DFT results

| Formula | Case | Method | Remark | NQCC C_Q for Ga-71 [MHz] |
|---|---|---|---|---|
| glassy InGaZnO4 | Ga atom (bonded to 4 O; 3.93 Å from the defect) at an O vacancy (charge 0; the missing O was bonded to 2 Ga and 1 Zn; nearest metals Ga at 1.3 Å, Zn at 1.9 Å, Ga at 2.5 Å, Ga at 3.1 Å and Zn at 3.4 Å) | LAK on r2SCAN geometries | such values missed their lab check; a learned potential made the glass | -11.1 |